Calculated properties

Q: What does DD-RSH-CAM give for Mo-site Rh in 2H-molybdenum ditelluride (remark: less sure for a partly filled d or f shell)?
A: The transition level ε(1+/0) measured from the VBM is 0.26 eV, the transition level ε(1+/0) measured down from the CBM is 0.88 eV, the transition level ε(0/1-) measured from the VBM is 0.64 eV and the transition level ε(0/1-) measured down from the CBM is 0.50 eV.

Q: What does optB88-vdW on rev-vdW-DF2 geometries give for an ordered monolayer of the thiol C6H6S (R-SH → RS* + ½ H2, R = phenyl) on Pd(111) (clean surface) (grafting density 5.09 molecules/nm², 2 per simulation cell) (remark: not checked against measurements; r2SCAN+rVV10's magnetism here may be an artefact; noisy by about 0.05 eV)?
A: The substrate workfunction (WF) before SAM deposition is 5.59 eV.

Task: estimate the HSE06 hybrid DFT result for CaAg2 (Imma) (remark: not checked against measurements).
Answer: SF, summed over both spins 20.7 Å⁻², average Fermi velocity 9.92 ×10⁵ m/s and DOS at EF 0.310 states/(eV atom)

Task: estimate the r2SCAN meta-GGA result for an O atom (bonded to 3 Ga at 1.84 to 1.89 Å) in Ga-Zn-O in the amorphous phase (Ga:Zn at. ratio 5:1) (pristine structure from quench run 6) (remark: such values missed their lab check; a learned potential made the glass).
Answer: electric quadrupole coupling constant C_Q of the O-17 nucleus 6.12 MHz and quadrupolar asymmetry parameter ηQ 0.18

Task: estimate the HSE06 on r²SCAN geometries result for a Ga atom (bonded to 4 O; 3.33 Å from the defect) at interstitial H (charge -1; as H on metal; nearest metals In at 1.9 Å, In at 1.9 Å, Ga at 2.3 Å, In at 3.2 Å and Ga at 3.3 Å) in In-Ga-O in the amorphous phase (In:Ga at. ratio 2:1) (remark: such values missed their lab check; a learned potential made the glass; usually not the lowest form at this charge).
Answer: C_Q(⁷¹Ga) 25.6 MHz

Task: estimate the r²SCAN with HSE06 band edges result for interstitial Ag in Pb2ZrTiO6 (R3m) (in the growth that favours it most, with chemical potentials relative to the elements of 0 eV for Ag) (remark: a lower state may be missing; not checked against measurements).
Answer: E_form at the VBM (q = +3) -1.06 eV, E_form at the VBM (q = +2) -0.15 eV, E_form at the VBM (q = +1) 0.97 eV, E_form at the VBM (q = -1) 7.68 eV and formation energy ΔEf with the Fermi level at the center of the bandgap 2.91 eV

Task: estimate the HSE06-D3(BJ)//r²SCAN+rVV10 result for the etch step (*Ge)GeHF2 → *GeF + GeHF(g) (GeHF leaving) on H-covered Ge(111) with one adatom bound to each topmost Ge (cell area 1.25 nm²) (remark: r2SCAN+rVV10 missed its lab check on barriers; the products lie above the transition state; the saddle covers only part of the step).
Answer: reaction barrier height 1.53 eV and overall activation energy (maximum energy rise from any state to any later state, desorption included) 2.06 eV

Q: What does HISS give for a-In-Sn-Zn-O (In:Sn:Zn = 1:1:1) containing an H_i defect (sample #5, 150 atoms) (remark: a learned potential made the glass; not checked against measurements)?
A: The thermodynamic transition level (+1/-1) below EC (most favorable site per charge state, only hydride configurations at q = -1) is -0.72 eV and the energy separation EC − ET for the +1/-1 transition between the lowest-energy sites of the two charge states is -0.31 eV.

Q: What does HSE06 hybrid DFT give for Ga on Si's site next to S on O's site in α-quartz SiO2 (P3221) (charge 0, spin 1/2, about C1 symmetry)?
A: The integrated spin density summed over all Ga sites is -0.01 electrons, the integrated spin density summed over all O sites is 0.16 electrons, the integrated spin density summed over all S sites is 0.84 electrons and the integrated spin density summed over all Si sites is 0.01 electrons.

Q: What does r2SCAN meta-GGA give for a regular Si-O bond near the interface of SiO₂-covered Si₀.₅Ge₀.₅(001) strained to the Si lattice constant (0.8 Å into the amorphous SiO2 from interface 1, total charge 0, reaction: among the atoms of Si-O + H2O, a step that breaks O-H and forms Si-O, Si-O and O-H) (remark: one path at one site in one model; not checked against measurements)?
A: The EIS relative to neutral site + H₂O(g) is -0.28 eV and the final-state energy relative to the isolated neutral site and gas-phase H₂O is 1.07 eV.

Q: What does rev-vdW-DF2 give for the band of the antisymmetric C-H stretch of CH3 bonded to N (the lower in wavenumber of 2 such; 5 modes per cell) at the reacting site after the step Si-H* + Hf(NEtMe)4 → Si-Hf(NEtMe)3* + HNEtMe on H-passivated Si₀.₅Ge₀.₅(100)-2×1 surface with one H atom per dimer atom (1.2 nm² surface cell) (remark: one random arrangement of the alloy; the product may have lower forms)?
A: The mean bond distance of the stretching bonds is 1.109 Å.

Q: What does DFT (PBEsol) give for Ru₅₄Al₃₆N₁₀ with an amorphous structure (formed by rapid cooling of the melt) (remark: a learned potential made the glass)?
A: The DOS at EF is 0.70 states/(eV atom).